Task: estimate the ωB97X-D3(BJ) result for the transition state of the gas-phase ligand exchange MoCp2Cl2 + AlH3 → MoHCpCl2 + AlH2Cp (triplet path, step 2 of 2).
Answer: total spin population on the atoms of the first reactant 1.91

Q: What does ωB97X-D3(BJ) give for an intermediate of the gas-phase ligand exchange Cu(acac)2 + Al(C2H5)3 → Cu(C2H5)(acac) + Al(C2H5)2(acac) (doublet, with both the old and the new bonds; acac: acetylacetonate)?
A: The total spin population on the atoms of the first reactant is 0.89.

Q: What does ωB97X-D3(BJ) give for the transition state of the gas-phase ligand exchange WH2Br3 + AlH3 → WH3Br2 + AlH2Br (doublet path)?
A: The total spin population on the atoms of the first reactant is 0.98.

Task: estimate the ωB97X-D3(BJ) result for the reactant-side complex (gas-phase ligand exchange, NiHCl + AlH3 → NiH2 + AlH2Cl) (triplet state).
Answer: total spin population on the atoms of the first reactant 1.85

Q: What does ωB97X-D3(BJ) give for an intermediate of the gas-phase ligand exchange Co(Me-amd)2 + BH3 → CoH(Me-amd) + BH2N(C(CH3)(NCH3))(CH3) (quartet, with both the old and the new bonds; Me-amd: N,N'-dimethylacetamidinate)?
A: The total spin population on the atoms of the first reactant is 2.89.

Q: What does ωB97X-D3(BJ) give for the activated complex of the gas-phase reaction in which Si2H6 silylates CoCl2 to yield Co(SiH3)Cl and SiH3Cl (S = 3/2)?
A: The total spin population on the atoms of the first reactant is 2.75.